Q: What does PET-OMat-S (machine-learned potential) give for TiRu5CoAl5 (I-4m2)?
A: The G_VRH is 98.03 GPa, the VRH Young's modulus is 251.5 GPa, the elastic stiffness constant C11 is 324.3 GPa, the elastic stiffness constant C12 is 112.4 GPa, the elastic stiffness constant C13 is 136.9 GPa and the elastic stiffness constant C33 is 316.4 GPa.

Task: estimate the PBEsol result for FeKO3 (R-3).
Answer: maximum atom-resolved spin moment 2.103 μ_B